Q: What does r2SCAN give for Y3CoO6 (Cmc21)?
A: The piezoelectric charge coefficient d33 along the direction of its maximum is 2.8 pC/N, the largest e33 over all crystal orientations is 0.27 C m⁻², the maximum e31,f is 0.46 C m⁻², the hydrostatic charge constant (dh) is 1.88 pC/N, the algebraically smallest principal piezoelectric strain constant under a polar-axis field is -0.6 pC/N and the max. piezoelectric shear coefficient d_shear is 7.5 pC/N.

Q: What does r2SCAN+U give for Na6Ni3MnSb2O12 (P2)?
A: The piezoelectric charge coefficient d33 along the direction of its maximum is 0.6 pC/N, the largest e33 over all crystal orientations is 0.10 C m⁻², the maximum e31,f is 0.11 C m⁻², the hydrostatic charge constant (dh) is 0.1 pC/N, the algebraically smallest principal piezoelectric strain constant under a polar-axis field is -0.48 pC/N and the max. piezoelectric shear coefficient d_shear is 1.0 pC/N.

Q: What does r2SCAN+U give for orthorhombic Ca1 Cr1 O4 Pr1 (Cmc21)?
A: The piezoelectric charge coefficient d33 along the direction of its maximum is 1.7 pC/N, the largest e33 over all crystal orientations is 0.36 C m⁻², the maximum e31,f is 0.21 C m⁻², the hydrostatic charge constant (dh) is 1.5 pC/N, the algebraically smallest principal piezoelectric strain constant under a polar-axis field is -0.4 pC/N and the max. piezoelectric shear coefficient d_shear is 1.5 pC/N.

Task: estimate the r2SCAN result for tetragonal Ag2 Ge1 Mn1 Se4 (I-4).
Answer: piezoelectric charge coefficient d33 along the direction of its maximum 6.9 pC/N, largest e33 over all crystal orientations 0.24 C m⁻², maximum e31,f 0.32 C m⁻², hydrostatic charge constant (dh) 0.0 pC/N and max. piezoelectric shear coefficient d_shear 17.0 pC/N